First-principles data

Compound & Space group & System & Functional & Remark & ΔE$_f$ [eV/atom] \\
\hline
Cr$_2$Co$_3$Ni$_3$ & Fmmm & - & vdW-DF-cx & doubtful: it includes the strain energy of another functional's geometry & 0.00 \\
Pt$_2$PdTe$_4$Se$_2$ & Cm & - & PET-OMat-S (machine-learned potential) & doubtful: it includes the strain energy of another functional's geometry & -0.37 \\
CoCl$_3$ & R$\bar{3}$ & - & DFT-HSE06 & doubtful: it includes the strain energy of another functional's geometry & -0.82 \\
CoCu6Al & R-3m & - & SevenNet-l3i5 (machine-learned potential) & - & 0.00 \\
Ru4Ni & Immm & - & DFT-PBEsol & - & 0.11 \\
Pt$_2$PdNi$_3$ & P3m1 & - & WC & doubtful: it includes the strain energy of another functional's geometry & 0.04 \\
Mg$_3$Si$_2$ & P4$_3$2$_1$2 & - & DFT-r2SCAN & - & -0.01 \\
BaCu$_2$HfSe$_4$ & I222 & - & r2SCAN+SOC & doubtful: it includes the strain energy of another functional's geometry & -1.16 \\
ordered NaAl$_{0.5}$Ga$_{0.5}$PH & Cm & - & PET-MAD-S 1.6+D3(BJ) (machine-learned potential) & - & -0.53 \\
ZrNb$_2$N & P4/nmm & - & r2SCAN+SOC & doubtful: it includes the strain energy of another functional's geometry & -0.93 \\
Lu5Sc3C6 & P1 & - & DFT-r2SCAN & - & -0.61 \\
InGa5Al2As8 & C2 & - & DFT-r2SCAN & - & -0.48 \\
Sc6Sb5Te & C2/m & - & DFT-PBEsol & - & -1.04 \\
IrPtSn$_4$ & P4/mmm & - & DFT-r2SCAN & - & -0.39 \\
TaWS$_3$Te & Cm & sheet, 1 layer & SevenNet-l3i5 (machine-learned potential) & doubtful: it includes the strain energy of another functional's geometry & -0.73 \\
YTiIr$_2$Al & I$\bar{4}$m2 & - & DFT-r2SCAN & - & -0.98 \\
Na$_5$InO$_4$ & Pmmn & - & MACE-MPA-0+D3(BJ) (machine-learned potential) & - & -1.60 \\
W$_2$MoSi$_5$C$_8$ & R3m & - & r2SCAN+SOC & doubtful: it includes the strain energy of another functional's geometry & 0.10 \\
Sc$_4$Ge$_3$ & I$\bar{4}$3d & - & DFT-PBEsol & - & -0.89 \\
MoOICl$_3$ & P1 & - & rev-vdW-DF2 & - & -1.17 \\
MgS$_2$C$_2$O$_6$F$_6$ & R$\bar{3}$ & - & rVV10 & - & -1.69 \\
Cu$_4$Mg$_2$TiSnS$_2$Te$_6$ & Cm & - & DFT-HSE06 & - & -0.58 \\
Hf3Zr3GaSb2 & P-62m & - & PET-OMat-S (machine-learned potential) & - & -0.57 \\
HgZn$_2$O$_3$ & Fdd2 & - & optPBE-vdW & doubtful: it includes the strain energy of another functional's geometry & -1.12 \\
MnFe$_2$CoNi$_2$ & P4mm & - & DFT-PBEsol & - & -0.01 \\
LiZrCu$_2$Au$_2$ & Imm2 & - & DFT-HSE06 & doubtful: it includes the strain energy of another functional's geometry & -0.21 \\
Y$_2$Cu$_6$Al & P$\bar{3}$m1 & - & DFT-HSE06 & doubtful: it includes the strain energy of another functional's geometry & -0.25 \\
Co$_3$Al$_4$ & R$\bar{3}$m & - & r2SCAN-L & doubtful: it includes the strain energy of another functional's geometry & -0.48 \\
Sc$_4$Nb$_4$Bi$_3$As & Amm2 & - & r2SCAN-L & doubtful: it includes the strain energy of another functional's geometry & -0.44 \\
Pd$_4$Te & Fdd2 & - & mBEEF & doubtful: it includes the strain energy of another functional's geometry & -0.27 \\
TiSiSb & P4/nmm & - & DFT-HSE06 & doubtful: it includes the strain energy of another functional's geometry & -0.52 \\
Mg$_2$VI$_6$ & C2/m & sheet, 1 layer & r2SCAN+D3(BJ) & - & -1.28 \\